{"formula": "elementary step SiH₃CH₃* ⟶ CH₃* + SiH₃* on CoSi₂(111) (Si termination) precovered with 3.6 CO/nm²", "case": "lateral cell area: 1.12 nm²", "xc": "optB88-vdW//rev-vdW-DF2", "remark": "the same calculation in rev-vdW-DF2 missed its lab check on clean surfaces' barriers", "activation energy from the adsorbed reactant [eV]": 1.77, "reverse activation barrier from the separately adsorbed products [eV]": 2.13, "energy of the activated complex relative to the reactant in the gas phase [eV]": 1.31, "ΔΔE_TS (covered − clean, each vs. gas phase) [eV]": -0.15}
{"formula": "decomposition of adsorbed SiHBr₂ to adsorbed SiHBr and adsorbed Br on silicon-terminated HfSi(210) (indexed with b < c < a)", "xc": "optB88-vdW//rev-vdW-DF2", "remark": "the same calculation in rev-vdW-DF2 missed its lab check", "activation energy from the adsorbed reactant [eV]": 0.07}
{"formula": "MoF₆* → MoF₅* + F* on Mo-precovered, Si-terminated tetragonal MoSi₂(112) (19.4 Mo/nm²)", "case": "lateral cell area: 1.24 nm²", "xc": "r²SCAN+rVV10//rev-vdW-DF2", "remark": "the same calculation in rev-vdW-DF2 missed its lab check on clean surfaces' barriers; an adsorbed state may be short-lived; further bonds break past the saddle", "activation energy from the adsorbed reactant [eV]": 0.08}
{"formula": "the reaction Al(CH2CHCH2)(C2H5)2* → Al(C2H5)2* + CH2CHCH2* on Al-terminated Ni2Al3(10-11)", "xc": "RPBE//rev-vdW-DF2", "activation energy from the adsorbed reactant [eV]": 0.00, "energy of the activated complex relative to the reactant in the gas phase [eV]": -0.99}
{"formula": "dissociation of adsorbed BHOC(CH₃)(CHC(CH₃)(O)) into acac* and BH* on Ir(100)", "case": "acac: acetylacetonate", "xc": "r²SCAN+rVV10//rev-vdW-DF2", "remark": "the same calculation in rev-vdW-DF2 missed its lab check", "activation energy from the adsorbed reactant [eV]": 0.70}
{"formula": "conversion of adsorbed Rh(cod) into adsorbed Rh(cyclo[CH₂CH₂CHCHCH₂CHCHCH]) and adsorbed H on Rh(100)", "case": "cod: 1,5-cyclooctadiene", "xc": "optB88-vdW//rev-vdW-DF2", "remark": "the same calculation in rev-vdW-DF2 missed its lab check", "activation energy from the adsorbed reactant [eV]": 0.97}
{"formula": "N(CH₃)₂ ligand loss, Mo((CH₃)₃CN)2(N(CH₃)₂)2(ads) → Mo((CH₃)₃CN)2(N(CH₃)₂)(ads) + N(CH₃)₂(ads), on Mo(110) with 11.4 Si atoms/nm² preadsorbed", "case": "lateral cell area: 1.75 nm²", "xc": "rev-vdW-DF2", "remark": "this method missed its lab check on clean surfaces' barriers; the surface itself rearranges", "activation energy from the adsorbed reactant [eV]": 0.73, "energy of the activated complex relative to the reactant in the gas phase [eV]": -1.86, "ΔΔE_TS (covered − clean, each vs. gas phase) [eV]": 2.11}
{"formula": "reaction Ti(CH3CH(CH3)O)2* → Ti(CH3CH(CH2)O)(CH3CH(CH3)O)* + H* on Si/Ti-terminated C54-TiSi2(131) (axes a < b < c)", "xc": "r²SCAN+rVV10//rev-vdW-DF2", "remark": "the same calculation in rev-vdW-DF2 missed its lab check; the barrier may be too low, as DFT didn't follow the whole path", "activation energy from the adsorbed reactant [eV]": 0.86}
{"formula": "the reaction CH3CCH* → CH3CC* + H* on Al-terminated NiAl(100)", "xc": "r²SCAN+rVV10//rev-vdW-DF2", "remark": "the same calculation in rev-vdW-DF2 missed its lab check", "activation energy from the adsorbed reactant [eV]": 1.18, "energy of the activated complex relative to the reactant in the gas phase [eV]": -1.78}
{"formula": "H loss from CH₃CH(CH₂)CH₃* to give CH₃C(CH₂)CH₃* and H* on the Al-terminated (110) facet of Al₃Ta already carrying 17.2 Al adatoms per nm²", "case": "lateral cell area: 1.4 nm²", "xc": "r²SCAN+rVV10//rev-vdW-DF2", "remark": "the same calculation in rev-vdW-DF2 missed its lab check on clean surfaces' barriers; the surface itself rearranges", "activation energy from the adsorbed reactant [eV]": 0.92}
{"formula": "CH₃OH* → CH₃* + OH* step on p-cymene-precovered Ru(101̄5) (0.6 cymene nm⁻²)", "case": "1.69 nm² cell, cymene: p-cymene", "xc": "rev-vdW-DF2", "remark": "this method missed its lab check on clean surfaces' barriers; the search may have missed a lower arrangement of the layer", "activation energy from the adsorbed reactant [eV]": 1.51, "reverse activation barrier from the separately adsorbed products [eV]": 2.87, "energy of the activated complex relative to the reactant in the gas phase [eV]": 0.57}
{"formula": "reaction Ni(CH2CHCH2)(Cp)* → Ni(CH2CHCH)(Cp)* + H* on Ni-terminated δ-Ni2Si(100) (axes b < a < c) precovered with 13.4 Si per nm²", "case": "lateral cell area: 1.05 nm²", "xc": "r²SCAN+rVV10//rev-vdW-DF2", "remark": "the same calculation in rev-vdW-DF2 missed its lab check on clean surfaces' barriers; the surface itself rearranges", "activation energy from the adsorbed reactant [eV]": 1.51, "energy of the activated complex relative to the reactant in the gas phase [eV]": -1.08}
{"formula": "dissociation of adsorbed Ta(CH₃OH)(CH₃O)(NH₂) to adsorbed Ta(CH₃O)(NH₂) and CH₃OH on N-terminated ε-TaN(101̄1)", "xc": "RPBE//rev-vdW-DF2", "activation energy from the adsorbed reactant [eV]": 0.27}
{"formula": "SiIN(C(CH₃)(NCH(CH₃)₂))(CH(CH₃)₂)(a) → iPr-amd(a) + SiI(a) over NiSi(010) (Ni/Si-terminated, axes b < a < c)", "case": "iPr-amd: N,N'-diisopropylacetamidinate", "xc": "RPBE//rev-vdW-DF2", "remark": "the surface itself rearranges; may include a sideways shift of the top layer, which this method favours; only an estimate, as no saddle converged", "activation energy from the adsorbed reactant [eV]": 0.17}
{"formula": "reaction W(CH3)* → W* + CH3* on Si-terminated tetragonal WSi2(112) precovered with 4.8 CH per nm²", "case": "lateral cell area: 1.24 nm²", "xc": "rev-vdW-DF2", "remark": "this method missed its lab check on clean surfaces' barriers; the surface itself rearranges; only an estimate, as no saddle converged", "activation energy from the adsorbed reactant [eV]": 1.38, "ΔΔE_TS (covered − clean, each vs. gas phase) [eV]": 0.90}
{"formula": "AlHI₂* → AlHI* + I*, Al/Cu-terminated η2-CuAl(001), axes b < c < a", "xc": "rev-vdW-DF2", "remark": "this method missed its lab check", "activation energy from the adsorbed reactant [eV]": 0.12, "energy of the activated complex relative to the reactant in the gas phase [eV]": -2.18}
{"formula": "reaction ScCp2Cl* → Sc(cyclo[CCHCHCHCH])CpCl* + H* on Al/Sc-terminated Al3Sc(111) precovered with 10.3 Sc per nm²", "case": "lateral cell area: 2.03 nm²", "xc": "optB88-vdW//rev-vdW-DF2", "remark": "the same calculation in rev-vdW-DF2 missed its lab check on clean surfaces' barriers; the program warned about an electronic state; an adsorbed state may be short-lived; it may split as it lands; the surface itself rearranges", "activation energy from the adsorbed reactant [eV]": 0.17}
{"formula": "dissociation of adsorbed SiHCl₃ into adsorbed SiCl₃ and H on the Br-covered, Si-terminated TaSi₂(101̄2) surface (7.9 Br nm⁻²)", "case": "lateral cell area: 1.53 nm²", "xc": "r²SCAN+rVV10//rev-vdW-DF2", "remark": "the same calculation in rev-vdW-DF2 missed its lab check on clean surfaces' barriers; the surface itself rearranges; the layer has a lower arrangement that the search missed; the barrier may be too high, as the path starts above the reactants' lowest state; the layer rearranges into a higher form than its reference, and a lower one may exist; may include a further rebuilding of the surface", "activation energy from the adsorbed reactant [eV]": 2.56}
{"formula": "reaction TiCl4* → TiCl3* + Cl* on Al-terminated γ-TiAl(110) precovered with 17.5 Al per nm²", "case": "lateral cell area: 1.37 nm²", "xc": "r²SCAN+rVV10//rev-vdW-DF2", "remark": "the same calculation in rev-vdW-DF2 missed its lab check on clean surfaces' barriers; the energy of spin polarization is rev-vdW-DF2's; DFT didn't follow the whole path; the slab's lower magnetic state isn't used", "activation energy from the adsorbed reactant [eV]": 0.31, "energy of the activated complex relative to the reactant in the gas phase [eV]": -0.55, "ΔΔE_TS (covered − clean, each vs. gas phase) [eV]": 1.42}
{"formula": "decomposition of Rh(CH₂CHCH₂)(CH₂CHCH)* to Rh(CH₂CHCH₂)* + CH₂CHCH* on I-covered Al/Rh-terminated RhAl(110) at 3.0 I/nm²", "case": "lateral cell area: 1.01 nm²", "xc": "optB88-vdW//rev-vdW-DF2", "remark": "the same calculation in rev-vdW-DF2 missed its lab check on clean surfaces' barriers; the barrier may be too high, as the path starts above the reactants' lowest state; the saddle has no imaginary mode on a rigid slab; the barrier may be too low, as DFT didn't follow the whole path", "activation energy from the adsorbed reactant [eV]": 1.43, "reverse activation barrier from the separately adsorbed products [eV]": 1.24}
{"formula": "the reaction SiH3N(CH3)2* → N(CH3)2* + SiH3* on Si-terminated Mo3Si(110) precovered with 5.9 I per nm²", "case": "1.35 nm² cell", "xc": "RPBE//rev-vdW-DF2", "remark": "the layer rearranges into a higher form than its reference, and a lower one may exist; the reactant is unbound in this method, so this means little", "activation energy from the adsorbed reactant [eV]": 3.58}
{"formula": "the reaction AlH(CH3)2* → Al(CH3)2* + H* on Al-terminated RuAl(100) precovered with 2.5 acac per nm²", "case": "1.61 nm² cell, acac: acetylacetonate", "xc": "optB88-vdW//rev-vdW-DF2", "remark": "the same calculation in rev-vdW-DF2 missed its lab check on clean surfaces' barriers; the barrier may be too high, as the path starts above the reactants' lowest state; the layer rearranges into a higher form than its reference, and a lower one may exist", "activation energy from the adsorbed reactant [eV]": 1.60, "reverse activation barrier from the separately adsorbed products [eV]": 1.59, "energy of the activated complex relative to the reactant in the gas phase [eV]": 0.00}
{"formula": "Hf(NH₂)I₄(a) → HfI₄(a) + NH₂(a), HfN(100), Hf/N termination", "xc": "r²SCAN+rVV10//rev-vdW-DF2", "remark": "the same calculation in rev-vdW-DF2 missed its lab check", "activation energy from the adsorbed reactant [eV]": 1.08}
{"formula": "reaction AlH2(N(CH3)3)* → AlH2* + N(CH3)3* on Al-terminated D023-ZrAl3(110)", "xc": "RPBE//rev-vdW-DF2", "activation energy from the adsorbed reactant [eV]": 0.53}